r2SCAN shifted to the HSE06 gap gives dehydrated K-natrolite (K2Al2Si3O10) an E_onset (direct absorption, α = 1/μm) of 7.34 eV, a theoretical optical absorption onset relative to Eg of 0.80 eV, an E_onset (direct absorption, α = 10/μm) of 8.26 eV, an optical absorption coefficient for vertical transitions at a wavelength of 589 nm of 0.00 per μm and a η_max of an ideal 0.5 μm thick solar cell (direct transitions only) of 0.0 %.